Simulation summary

GeNiSiZr₂ (space group C2/m) by HSE06 -> volume per atom 16.3 A^3/atom
CoFeSi (space group Pnma), +1.2% isotropic strain within the (010) plane by MACE-MPA-0 (machine-learned potential) -> volume per atom 11.2 A^3/atom
chromium diarsenide (CrAs₂) (space group Pnn2), under 2.5 GPa by PBEsol -> volume per atom 16.5 A^3/atom
Cr₂NbO₈Ti (space group C222) by r2SCAN -> volume per atom 11.4 A^3/atom
Ta₂W₃ (space group I4/mmm) by mBEEF -> volume per atom 16.0 A^3/atom
Al₂Co₂CuIrMn₂ (space group P-4m2), ordered, space group P-4m2, 100% unlike pairs by SevenNet-0 (machine-learned potential) -> volume per atom 12.7 A^3/atom
gallium vanadate (GaVO₄) (space group Cmcm) by PBEsol -> volume per atom 11.5 A^3/atom
TaNi3AlGa (space group P4mm) by r2SCAN -> volume per atom 12.5 A^3/atom
S₂Sc₆Zn (space group P-62c) by PET-OMat-S (machine-learned potential) -> volume per atom 19.2 A^3/atom
Nb4Si2BC (space group P312) by r2SCAN -> volume per atom 14.2 A^3/atom
CoPt₂ (space group I4₁/amd), spin-paired calculation by r2SCAN -> volume per atom 13.7 A^3/atom
Hf₂Sn (space group I4/mmm) by PBEsol -> volume per atom 21.2 A^3/atom